Computed values

tetragonal V2BaSb2 (I4/mmm, #139); r2SCAN meta-GGA (remark: the magnetic order is undecided); highest magnetic moment on any atom: 2.63 Bohr magnetons; volume magnetization μ0M: 0.50 T; abs((N_↑ − N_↓)/(N_↑ + N_↓)) at EF: 100 %; magnetic energy difference ΔE = E_other − EFM (lowest-energy other order): 3 meV per magnetic atom
trigonal Fe4MgCaO8 (P-31m, #162); HSE06 hybrid DFT; highest magnetic moment on any atom: 3.66 Bohr magnetons; volume magnetization μ0M: 0.00 T; magnetic energy difference ΔE = E_other − EFM (lowest-energy other order): -329 meV per magnetic atom
monoclinic AgTa3Si (C2, #5); r2SCAN meta-GGA (remark: the magnetic order is undecided); highest magnetic moment on any atom: 0.19 Bohr magnetons; volume magnetization μ0M: 0.01 T; abs((N_↑ − N_↓)/(N_↑ + N_↓)) at EF: 0.00 %; magnetic energy difference ΔE = E_other − EFM (lowest-energy other order): 0.0 meV per magnetic atom
monoclinic CuSiF6·4H2O (P21/c, #14); r²SCAN+U+rVV10 (remark: the magnetic order is undecided); highest magnetic moment on any atom: 0.78 Bohr magnetons; volume magnetization μ0M: 0.07 T; magnetic energy difference ΔE = E_other − EFM (lowest-energy other order): 0.0 meV per magnetic atom
tetragonal CoLuC (P4/mmm, #123); r2SCAN meta-GGA; highest magnetic moment on any atom: 1.24 Bohr magnetons; volume magnetization μ0M: 0.00 T; abs((N_↑ − N_↓)/(N_↑ + N_↓)) at EF: 0.00 %; magnetic energy difference ΔE = E_other − EFM (lowest-energy other order): -33 meV per magnetic atom
trigonal GaFe4Sb (P3m1, #156); r²SCAN+rVV10; highest magnetic moment on any atom: 2.88 Bohr magnetons; volume magnetization μ0M: 1.38 T; abs((N_↑ − N_↓)/(N_↑ + N_↓)) at EF: 61 %; magnetic energy difference ΔE = E_other − EFM (lowest-energy other order): 12 meV per magnetic atom
orthorhombic RuInO4 (Pbcn, #60); r2SCAN meta-GGA; highest magnetic moment on any atom: 1.41 Bohr magnetons; volume magnetization μ0M: 0.00 T; magnetic energy difference ΔE = E_other − EFM (lowest-energy other order): -127 meV per magnetic atom
orthorhombic V2TiO4 (Imma, #74); r²SCAN+U; highest magnetic moment on any atom: 2.14 Bohr magnetons; volume magnetization μ0M: 0.00 T; magnetic energy difference ΔE = E_other − EFM (lowest-energy other order): -179 meV per magnetic atom